Computed values

vapor-phase exchange reaction [Ti(CH3CH(CH3)O)4] + Al(CH3)3 → [Ti(CH3CH(CH3)O)3(CH3)] + [Al(CH3CH(CH3)O)(CH3)2] by collision-limit rate theory on ωB97M-V//ωB97X-D3(BJ) (remark: not checked against measurements; no saddle was found, and the real rate may be far lower; the pair may be trapped as a complex) → upper bound on log₁₀(k∞/k_coll) at 100 °C -0.3, upper bound on log₁₀(k∞/k_coll) at 200 °C -0.2, upper bound on log₁₀(k∞/k_coll) at 300 °C -0.1, upper bound on log₁₀(k∞/k_coll) at 400 °C -0.1